We ran hybrid DFT (HSE06) on Cu3Se2 (space group R32) (at a pressure of 4 GPa) and found that its computed band gap is 0.0 eV.
When CsYCdCl6 (space group P312) (keeping the CsScCdCl6 lattice) is calculated with r²SCAN0, the computed minimum direct band gap is 6.865 eV.